Calculated properties

| compound | space group | system | method | remark | result |
|---|---|---|---|---|---|
| BeCdSe2 | #26 | - | MGGAC | - | electron effective mass 0.23 m_e |
| Ag2ZnSnS4 | I-42m | - | evGW@r2SCAN | - | theoretical lowest direct bandgap 1.424 eV |
| La4Se3SCl4 | #6 | -1.2% biaxial strain in the (001) plane | PBEsol | without LO-TO splitting | highest-frequency Γ mode without LO–TO splitting 248 cm⁻¹ |
| Zn4AsPN6 | #8 | +2% biaxial strain in the (010) plane | PBEsol | without LO-TO splitting | highest-frequency Γ mode without LO–TO splitting 915 cm⁻¹ |
| ordered Ba0.8Ca0.2Te | #139 | +2.4% biaxial strain in the (110) plane | r²SCAN | - | cell volume per atom 43.7 Å³ per atom |
| AlBN2 | #160 | - | PBEsol | - | lowest zone-center optical phonon frequency (negative if imaginary) 300.7 cm⁻¹; Tr(κL)/3 at room temperature 31.66 W/m-K; lattice contribution to the thermal conductivity normal to the c axis at room temperature 27.53 W/m-K; average lattice thermal conductivity of the isotopically pure crystal at room temperature 32.04 W/m-K |
| Sc4NbV3Si4 | #121 | - | r²SCAN | - | magnetization M 0.20 μB/atom |
| C40 VSi2 | - | +2.4% uniaxial strain along [11-20] | PBEsol | - | DOS within ~0.2 eV of EF 0.574 states/eV per atom; strain energy per atom 7.931 meV/atom; applied uniaxial stress (σ > 0 for tension) 8.329 GPa |
| HfRhPdCu | #47 | - | PBEsol | - | cell volume per atom 14.6 Å³ per atom |
| TaSn3S4Se4 | #156 | - | r2SCAN+D3(BJ) | - | lowest zone-center optical phonon frequency (negative if imaginary) 58.62 cm⁻¹ |
| CsRbPdS2 | #44 | - | HSEsol | - | cell volume per atom 26.9 Å³ per atom |
| YCoIn2 | #63 | - | optB88-vdW | doubtful: it includes the strain energy of another functional's geometry | formation energy per atom -0.32 eV per atom |